Simulation summary

formula, symmetry, functional, remark, formation energy [eV/atom]
titanium vanadium silicide Ti₂VSi₃, No. 38, DFT-LDA, doubtful: it includes the strain energy of another functional's geometry, -0.56